Computed values

At the PBEsol level, a neutral Co vacancy (14-fold site) in Ti4Co3Pd in R-3m (32-atom cell) (remark: doubtful) shows a total magnetization of the cell of 0.000 μB.

According to LDA, a neutral vacant Li site (site 2 of 3) in BiLi3O4 in P2/c, no. 13 (32-atom cell) has a total magnetization of the cell of 1 μB and a largest single-site spin moment (m_max) of 0.147 μB.

According to r2SCAN+D3(BJ), a neutral vacant Mo site (site 2 of 2) in MoS3SeW in Imm2, no. 44 (24-atom cell) (remark: doubtful: the moment doesn't fit the electron count, so bands are partly filled on this k-mesh) has a total magnetization of the cell of 2.719 μB and a largest single-site spin moment (m_max) of 0.258 μB.

According to rVV10, Pd substituting for Sb (site 2 of 2) in GeSb2Te4 in R3m (1 in 8) has a total magnetization of the cell of 1.022 μB and a largest single-site spin moment (m_max) of 0.285 μB.

According to r2SCAN, a Sn-on-Bi substitution in Bi2Sr3 in R-3c, no. 167 (1 in 12) has a total magnetization of the cell of 1 μB and a largest single-site spin moment (m_max) of 0.386 μB.

According to r2SCAN, a neutral vacant Sn site (site 1 of 2) in Cd3O8Sn2Zn in Pm, no. 6 (28-atom cell) has a total magnetization of the cell of 4 μB and a largest single-site spin moment (m_max) of 0.787 μB.

At the LDA level, Pb substituting for Nb in BaNb2O6 in Pbam (25% Pb) (remark: doubtful: the moment doesn't fit the electron count, so bands are partly filled on this k-mesh) shows a total magnetization of the cell of 0.594 μB and a largest single-site spin moment (m_max) of 0.169 μB.

At the SCAN+rVV10 level, a Bi-on-S substitution in CdMgSSe in Pmc21, no. 26 (1 in 8) shows a total magnetization of the cell of 0.998 μB and a largest single-site spin moment (m_max) of 0.306 μB.